Computed values

## amorphous carbon hydrogenated to 36 at.% H (model composition C96H54), reaction C=C + HBr → C(Br)-CH of one molecule with one C=C bond, at one 1.34 Å bond picked as typical, with the attacked C bonded to 1 H and 2 C, and the double bond's other C to 3 C at angles of 114° and 123° to the bond
PBE0-D3(BJ) on r2SCAN+rVV10 geometries results
remark: the glass is a bond-switching model; the molecule is no longer intact at the start
theoretical E_g(Γ) of the cell in the reactant complex: 1.92 eV

## amorphous HfAl2O5, reaction Hf-O + HBr → Hf-Br + H-O of one molecule with one Hf-O bond, at one 2.96 Å bond picked as typical, with the attacked Hf bonded to 6 O, and the leaving O to 3 Al at angles of 74°, 77° and 136° to the bond
PBE0-D3(BJ) on r2SCAN+rVV10 geometries results
remark: a learned potential made the glass; the molecule falls apart with no barrier; the search may have missed a lower form
theoretical E_g(Γ) of the product cell: 5.39 eV

## fluorosilicate glass (SiOF) with 7% F (modelled as Si36F8O68), reaction Si-O + HBr → Si-Br + H-O of one molecule with one Si-O bond, at one 1.62 Å bond picked for a low transition state, with the attacked Si bonded to 1 F and 3 O, and the leaving O to 2 Si at an angle of 122° to the bond
PBE0-D3(BJ) on r2SCAN+rVV10 geometries results
remark: the glass is a bond-switching model
theoretical Γ-point band gap of the cell before the molecule is introduced: 8.41 eV
theoretical E_g(Γ) of the cell in the reactant complex: 7.03 eV

## non-crystalline InGaZnO4, reaction Ga-O + H2O → Ga-OH + H-O of one molecule with one Ga-O bond, at one 1.84 Å bond picked for a low transition state and for a low product, with the attacked Ga bonded to 4 O, and the leaving O to 2 Ga and 1 Zn at angles of 111° and 123° to the bond
r2SCAN+rVV10 results
remark: a learned potential made the glass
theoretical Γ-point band gap of the cell before the molecule is introduced: 1.43 eV

## SiCO glass without hydrogen (carbon content 9 at.%, represented by Si42C10O64), reaction Si-C + H2S → Si-SH + H-C of one molecule with one Si-C bond, Si–C site (1.97 Å, chosen for a low product energy): attacked Si bonded to 3 O, 1 C, leaving C to 4 Si, angles 100°, 110°, 111° relative to the bond
PBE0-D3(BJ) on r2SCAN+rVV10 geometries results
remark: the glass is a bond-switching model; the highest of 2 saddles
theoretical Γ-point band gap of the cell at the transition state: 6.48 eV

## amorphous Zn2SiO4, reaction Si-O + CH3OH → Si-OCH3 + H-O of one molecule with one Si-O bond, at one 1.65 Å bond picked as typical, with the attacked Si bonded to 4 O, and the leaving O to 1 Si and 2 Zn at angles of 90° and 161° to the bond
PBE0-D3(BJ) on r2SCAN+rVV10 geometries results
remark: a learned potential made the glass
theoretical Γ-point band gap of the cell before the molecule is introduced: 4.84 eV
theoretical E_g(Γ) of the cell in the reactant complex: 4.98 eV

## non-crystalline ZnSnO3, reaction Sn-O + NH3 → Sn-NH2 + H-O of one molecule with one Sn-O bond, for one 2.03 Å Sn–O linkage taken as typical, its attacked Sn having 6 bonds to O and its outgoing O having 1 to Zn and 2 to Sn, at 106° and 128° to the linkage
PBE0-D3(BJ) on r2SCAN+rVV10 geometries results
remark: a learned potential made the glass
theoretical Γ-point band gap of the cell before the molecule is introduced: 3.16 eV
theoretical E_g(Γ) of the cell in the reactant complex: 3.07 eV
theoretical E_g(Γ) of the product cell: 3.00 eV

## non-crystalline Y2O3, reaction Y-O + NH3 → Y-NH2 + H-O of one molecule with one Y-O bond, one 2.12 Å bond, chosen for its low-lying saddle point, between the attacked Y (bonded to 5 O) and the leaving O (bonded to 4 Y, at 96°, 98° and 160° to the bond)
PBE0-D3(BJ) on r2SCAN+rVV10 geometries results
remark: a learned potential made the glass; the attacked bond doesn't fully break
theoretical Γ-point band gap of the cell at the transition state: 5.99 eV
theoretical E_g(Γ) of the product cell: 6.04 eV

## non-crystalline Hf2Si2O5N2, reaction Si-O + H2 → Si-H + H-O of one molecule with one Si-O bond, at one 1.63 Å bond picked for a low product, with the attacked Si bonded to 1 O and 3 N, and the leaving O to 1 Si and 2 Hf at angles of 123° and 126° to the bond
PBE0-D3(BJ) on r2SCAN+rVV10 geometries results
remark: a learned potential made the glass
theoretical Γ-point band gap of the cell before the molecule is introduced: 4.85 eV
theoretical E_g(Γ) of the cell in the reactant complex: 4.89 eV
theoretical E_g(Γ) of the product cell: 5.03 eV

## Si28B6P4O75 model of BPSG with three B and two P for every 14 Si, reaction B-O + HBr → B-Br + H-O of one molecule with one B-O bond, one scissile bond (1.37 Å, chosen for a low TS), attacked B center bound to 3 O, leaving-group O to 1 B and 1 Si at 118° to the scissile bond
PBE0-D3(BJ) on r2SCAN+rVV10 geometries results
remark: the glass is a bond-switching model; the attacked bond doesn't fully break
theoretical Γ-point band gap of the cell at the transition state: 6.23 eV
theoretical E_g(Γ) of the product cell: 6.40 eV

## amorphous Ta2O5, reaction Ta-O + HCl → Ta-Cl + H-O of one molecule with one Ta-O bond, at one 1.87 Å bond picked as typical, with the attacked Ta bonded to 6 O, and the leaving O to 2 Ta at an angle of 135° to the bond
PBE0-D3(BJ) on r2SCAN+rVV10 geometries results
remark: a learned potential made the glass
theoretical Γ-point band gap of the cell before the molecule is introduced: 5.48 eV

## hydrogenated amorphous silicon (a-Si:H) containing 10% hydrogen (H12Si108 supercell), reaction Si-Si + HBr → Si-Br + H-Si of one molecule with one Si-Si bond, selected typical bond: 2.31 Å, target Si coordination: 4 Si, leaving Si coordination: 4 Si, angles to the bond at the leaving atom: 100°, 103°, 109°
r2SCAN+rVV10 results
remark: a learned potential made the glass; the molecule splits at another bond first; the attacked bond doesn't fully break
theoretical E_g(Γ) of the product cell: 0.95 eV